DFT results

formula, space group, case, method, remark, top zone-centre optical mode [cm⁻¹]
cubic Ba₂ZrPbO₆, "Fm3̄m, No. 225", "uniaxial ε_[111] = +1%, ε_⊥ = 0", DFT-PBEsol, without LO-TO splitting, 734
tetragonal Ba₂Sr₂Cd₄Si₃Ge, "I4mm, No. 107", -, DFT (r2SCAN), without LO-TO splitting, 234
trigonal Al₄As₃Sb, "P3m1, No. 156", -, SG4, without LO-TO splitting, 377
tetragonal YCoAl₅, "P4/mmm, No. 123", -, DFT-PBEsol, without LO-TO splitting, 388
MgY3N, Pm-3m, +1.5% biaxial strain in the (001) plane, hybrid DFT (HSE06), without LO-TO splitting, 342
BaAuZn2, R-3m, on the lattice of BaPdZn2, hybrid DFT (HSE06), without LO-TO splitting, 168
In4GaSb5, Imm2, "+2.4% biaxial strain in the (001) plane, other dimensions held", DFT-PBEsol, without LO-TO splitting, 187
orthorhombic BaSeS, "Cmcm, No. 63", -, rev-vdW-DF2, without LO-TO splitting, 355
cubic ScNbRu₄, "F4̄3m, No. 216", same cell size and shape as ScNbCo₄, hybrid DFT (HSE06), without LO-TO splitting, 469
InZnGa6, P4/mmm, -, DFT-PBEsol, without LO-TO splitting, 158
CoNi2Zn3, P4/mmm, -, hybrid DFT (HSE06), without LO-TO splitting, 256
Ti2W3, R-3m, +2% biaxial strain in the (0001) plane, DFT (r2SCAN), without LO-TO splitting, 272